Benchmark for Ti2Mo2AlC3 MAX phase

Band gap: calculated: DFT (PBE) 0.00 eV; DFT (r2SCAN) 0.00 eV | lab: 0 eV (metallic, no gap)
Young's modulus: calculated: DFT (PBE) 369 GPa | lab: 374.15 GPa (polycrystal, hot-pressed, 99% dense)
Density: calculated: DFT (PBE) 6.23 g/cm³; DFT (r2SCAN) 6.28 g/cm³ | lab: 6.15 g/cm³ (polycrystal, hot-pressed, 99% dense)